Simulation summary

## zinc blende ZnS, Fe_Zn defect
DD-RSH-CAM results
nearest-neighbor Fe-S distance (charge state +1): 2.30 Å
Fe off-site displacement, q = +1: 0.02 Å
nearest-neighbor Fe-S distance (charge state 0): 2.37 Å
Fe off-site displacement, q = 0: 0.02 Å